Simulation summary

Formula & Case & Theory & Quadrupole coupling eQVzz/h of ²⁷Al [MHz] & Net spin on the atom (in its Voronoi cell) [electrons] \\
\hline
alpha-aluminium oxide & N atom occupying an O lattice site neighboring a Cl atom occupying an O lattice site (N_O–Cl_O), charge +1, spin 1/2, about C1 symmetry, nucleus: Al with 5 O at 1.87 to 1.99 Å and 1 N at 1.93 Å, 1.93 Å from the atom with the most spin & DD-PBE0 on HSE06 geometries & -4.28 & 0.002 \\
wurtzite aluminium nitride & Ti atom occupying an Al lattice site neighboring an O atom occupying a N lattice site (Ti_Al–O_N), charge 0, spin 1, about Cs symmetry, nucleus: Al with 4 N at 1.84 to 1.90 Å, 3.16 Å from the atom with the most spin, mean of 2 alike & r2SCAN on HSE06 geometries & -3.43 & 0.008 \\